Computed values

formula	space group	theory	me* [m₀]
AlGaIn2O6	P-6m2	PBEsol+D3(BJ)	0.23